crystal & symmetry & case & functional & remark & result & observed \\
\hline
ordered W$_{0.75}$Mo$_{0.25}$S$_{0.5}$Se$_{1.5}$ & P3m1 & -0.75% biaxial strain in the (0001) plane & rVV10 & - & cell volume per atom 20.4 Å3/atom & - \\
Sr$_2$SnO$_2$S$_2$ & C2/m & - & r2SCAN+D3(BJ)-ATM & - & average high-frequency dielectric constant 4.688; n$_∞$ (orientational average) 2.165 & - \\
ordered ScZn$_{0.25}$Cd$_{0.75}$Sn & Imm2 & - & HSEsol & doubtful: it relaxed to a cell whose proportions differ from the given one's by over 8% & computed band gap 0.00 eV & - \\
Ga$_2$Se$_2$S$_3$ & C2/m & - & rVV10 & - & cell volume per atom 23.5 Å3/atom & - \\
ZrS$_2$ & Fd$\bar{3}$m & - & GGA-PBEsol & - & computed band gap 0.28 eV & ZrS2 (C6, P-3m1): band gap = 1.68 eV (indirect) \\
BeZn2Te3 & P3m1 & - & GGA-PBEsol & without LO-TO splitting & maximum zone-center phonon frequency (no LO-TO splitting) 467 cm⁻¹ & - \\
Cd$_3$Be$_3$S$_2$Se$_4$ & P3m1 & - & HSE & - & computed E$_g$ (direct) 2.074 eV; direction-averaged hole mass m$_h$ (harmonic mean) 0.480 m0 & - \\
Mg$_2$Rh$_3$In & Cmmm & -2.25% uniaxial strain along [100] & HSE12s & - & cell volume per atom 15.0 Å3/atom & - \\